Calculations on K2GaNpO6 (#225) with r2SCAN meta-GGA yield an enthalpy of formation of -2.35 eV atom⁻¹.

With r2SCAN meta-GGA, we obtain for Hf3Co6Al2 (#229) an enthalpy of formation of -0.36 eV atom⁻¹.